{"compound": "bare (-111) surface of monoclinic HfO2", "system": "surface Hf atom (bonded to 6 O, and to N of the adsorbate; 0.8 Å below the adsorbate-free surface's top heavy atom; one of 2 alike) beside intact adsorbed Hf(NMe2)4, surface coverage 0.76 nm⁻²", "method": "r2SCAN ΔSCF on r2SCAN+rVV10 geometries", "remark": "its lab check passed, but had no case like this; less sure for a transition metal in a compound", "E_B(Hf 4f7/2) − E_B(substrate Hf 4f7/2) [eV]": -0.23, "Hf 4f7/2 initial-state shift vs. the substrate line [eV]": -0.22, "final-state term of ΔE_B(Hf 4f7/2) relative to the substrate peak [eV]": -0.01}